Task: estimate the r²SCAN+rVV10 result for a surface Ru atom (bonded to 6 Al and 4 Ru, and to O of the adsorbate; level with the adsorbate-free surface's top heavy atom) beside intact adsorbed Ti(OMe)4 on bare RuAl(110) (coverage 1.00 per nm²).
Answer: shortest Ru–Al bond length 2.55 angstrom, Ru-Al bond length (max) 2.64 angstrom, shortest Ru–Ru bond length 2.97 angstrom, longest Ru-Ru bond distance 3.10 angstrom and Ru–O(ads) bond length 2.11 angstrom